Computed values

Calculations on gaseous SiH3(hmds) (name: (bis(trimethylsilyl)amino)silane) with G0W0@ωB97X-D3(BJ)//ωB97X-D3(BJ) yield a vertical ionization energy from occupied level 13 (counted from the HOMO, degenerate levels as one) of 16.6 eV and a vertical ionization energy from occupied level 14 (counted from the HOMO, degenerate levels as one) of 17.8 eV.